crystal; symmetry; system; theory; remark; result
Mo1 Se1 Te1; P-3m1; two-dimensional structure, 1-layer-thick film; rev-vdW-DF2; doubtful; electron affinity χ 3.64 eV
willemite-II Si3N4; I-43d; neutral Si vacancy, 28-atom cell, N-rich; PBEsol; -; energy of formation 8.10 eV